Task: estimate the r²SCAN result for Rb substituting for Ba in BaAuGe (space group P63/mmc) (12.5% Rb).
Answer: length of lattice vector a 4.441 Å, c 9.965 Å, average of the 12 shortest interatomic distances from the doping site 3.637 Å and relative variation of the volume per atom 0.665 %

Q: What does HSE give for the RuVO3(010) surface (space group No. 2) (t_film = 8.5 Å) (remark: doubtful: the run may have ended in a false, metastable or unconverged electronic or spin state)?
A: The net spin moment is 0.30 Bohr magnetons per atom.

Q: What does DFT-LDA give for a film with its surfaces parallel to the (001) planes of Cu4MgP2 (≈9-Å-thick layer with the outermost Mg substituted by Hg, indices in the ordered crystal's lattice basis)?
A: The work function φ is 5.02 eV.

Task: estimate the PET-MAD-S 1.6 (machine-learned potential) result for neutral Ti_Ta in TaTiC (space group No. 156) (relative to the pure elements, supercell of 27 atoms).
Answer: formation energy -0.10 eV

Q: What does GGA-PBEsol give for CoPdAu2Sn4 (space group C2/m) (remark: without LO-TO splitting)?
A: The highest optical phonon frequency at Γ is 230 cm-1.

Q: What does PET-MAD-S 1.6 (machine-learned potential) give for Al4Ba3 (space group No. 71)?
A: The average volume per atom is 35.1 Å³/atom.

Q: What does r²SCAN give for La3PSe2 (space group No. 71)?
A: The DOS within ~0.2 eV of EF is 0.448 states/eV per atom.

Task: estimate the HSE result for the InAg8Au2(001) surface (space group No. 12) (t_film = 18.7 Å) (remark: doubtful: it includes the strain energy of another functional's geometry).
Answer: surface energy 1.01 J m⁻²